crystal, symmetry, case, theory, remark, result
HfAl3, "I4/mmm, No. 139", "unsupported (112) film with a thickness of 1.17 nm, made, D0₂₂ structure, 5 atomic layers, 300 K, current along [1-10]", r2SCAN, not checked against measurements, ballistic conductance per width (Fermi level shifted by -0.2 eV) 5.14 G₀/nm; ballistic conductance per width (Fermi level shifted by -0.1 eV) 4.69 G₀/nm; ballistic conductance per width (Fermi level shifted by +0.1 eV) 5.65 G₀/nm; ballistic conductance per width (Fermi level shifted by +0.2 eV) 5.33 G₀/nm
"aqueous-phase scission of the Si-N linkage of the cluster Si(NH2)(OH)2-NH2 (model for Si3N4) by HO2⁻, keeping the anion's O-O bond unbroken", -, "3 additional explicit H₂O, etchant at 1 mol L⁻¹, associative reaction path", PBE0-D3(BJ)/SMD//B3LYP-D4, this method missed its lab check, "Gibbs energy of the reactant complex relative to the separated reactants (25 °C) 4.3 kJ/mol; Gibbs energy of the first transition state relative to the separated reactants (Si-O forms, 25 °C) 33.1 kJ/mol; Gibbs energy of the first intermediate relative to the separated reactants (adduct, 25 °C) 17.3 kJ/mol; Gibbs energy of the second transition state relative to the separated reactants (2 H transfers, 25 °C) 27.3 kJ/mol; Gibbs energy of the second intermediate relative to the separated reactants (adduct, 25 °C) -4.0 kJ/mol; Gibbs energy of the third transition state relative to the separated reactants (Si-N breaks, 25 °C) 11.1 kJ/mol"
"F-covered Ag(111) at a coverage of 10.4 F atoms/nm², starting from the clean surface", -, "reaction F(g) → F(surface), periodic surface cell, 0.86 nm² in area", rev-vdW-DF2//r2SCAN+rVV10, "r2SCAN+rVV10 missed its lab check; a rebuilt layer, which a real surface needn't reach", mean reaction energy (from zero up to this coverage) -3.45 eV
beta-Ga2O3, C2/m, "Mg on Ga's site next to Si on Ga's site, charge +1, spin 1/2, on the Ga site with 4 O at a mean 1.84 Å and the Ga site with 6 O at a mean 2.00 Å, about C1 symmetry, nucleus: Ga with 4 O at 1.83 to 1.87 Å, 4.36 Å from the atom with the most spin", HSE06, "the sign means little, as η is near 1", quadrupole coupling eQVzz/h of ⁶⁹Ga 17.1 MHz; field-gradient asymmetry η 0.96